First-principles data

ordered TiPtSi0.75Ge0.25 (#215) was studied in r²SCAN, where its effective mass of electrons equals 0.56 m0.